{"formula": "ordered HgSe0.8Te0.2", "sg": "No. 160", "xc": "PET-OMat-S (machine-learned potential)", "bulk modulus [GPa]": 39}
{"formula": "Sc2Sr3O5Te", "sg": "No. 123", "xc": "GGA-PBEsol", "bulk modulus [GPa]": 89}